1. Al16Gd12La4O47 [Pm]: DFT (r2SCAN) volume 10.6 Å³/atom
2. Al12IO24SbSr8 [P-43m]: DFT (r2SCAN) volume 18.3 Å³/atom